First-principles data

## an In vacancy with added 3 H near the interface of amorphous HfO2 on amorphous In3GaZn2O8, 3.2 Å into the amorphous In3GaZn2O8 from interface 1
DFT (r2SCAN) results
remark: one site in one model; includes a wider rearrangement of the stack; not checked against measurements
binding energy (positive if bound) relative to 3 free H atoms (charge 0 before and after): 13.43 eV
binding energy (positive if bound) relative to 3 free H atoms (Fermi level at the VBM of amorphous In3GaZn2O8): 13.23 eV

## Ga vacancy with 3 added H near the amorphous HfO$_2$/amorphous InGa$_3$Zn$_2$O$_8$ interface, depth in a-InGa$_3$Zn$_2$O$_8$ = 3.0 Å, relative to interface 1
hybrid DFT (HSE06) results
remark: one site in one model; the defect moves or rebonds away from this site; includes a wider rearrangement of the stack; not checked against measurements
binding energy (positive if bound) relative to 3 free H atoms (charge +3 before and after): 14.86 eV
binding energy (positive if bound) relative to 3 free H atoms (Fermi level at the VBM of amorphous InGa3Zn2O8): 14.86 eV